At the TPSS level, Yb₂AgRu₃Si₄ (ytterbium silver ruthenium silicide) (space group C222, #21) (remark: doubtful: it includes the strain energy of another functional's geometry) shows an enthalpy of mixing ΔH_mix from the I4/mmm end members YbRu₂Si₂ and YbAg₂Si₂ of 23.00 meV/atom.